Computed values

Sn3GaLa4 (space group Pmm2), lead substituting for tin (PbSn) (site 2 of 3), 1 in 12
functional: DFT-HSE06
density of electronic states g(E) within roughly 0.4 eV on either side of the Fermi level: 0.657 states/eV per atom

MgCa3Ba4 (space group P4/mmm), neutral calcium monovacancy (VCa) (12-fold site), 32-atom cell
functional: DFT-PBEsol
mean outward displacement of first-shell atoms from the defect site: -0.061 Å
maximum host-atom displacement Δr_max: 0.136 Å

Cr2Co2NiPt3 (space group Fmmm)
functional: DFT-r2SCAN
remark: doubtful: the cell isn't fully relaxed
net magnetization: 1.40 Bohr magnetons per atom

AlPt2Mg (space group P4/mmm), (110) face, 6.1 Å film
functional: HSE12s+SOC
remark: doubtful: it includes the strain energy of another functional's geometry
specific surface energy: 1.61 J/m^2

Ca2ZrPd9 (space group P4/mmm), Pt substituting for Pd (site 3 of 4), 1 in 18
functional: DFT-HSE06
density of electronic states g(E) within roughly 0.4 eV on either side of the Fermi level: 0.346 states/eV per atom

ruthenium monophosphide (RuP) (space group C2/m)
functional: DFT-HSE06
density of electronic states g(E) within roughly 0.4 eV on either side of the Fermi level: 0.281 states/eV per atom

Cd2Pb4TeSe5 (space group C2)
functional: DFT-PBEsol
ΔH_mix relative to Pb2CdSe3 (Immm) and Pb2CdTe3 (Immm): 7.158 meV per atom

CoZrHfAs (space group P2_1/m)
functional: DFT-r2SCAN
ΔEf: -0.81 eV per atom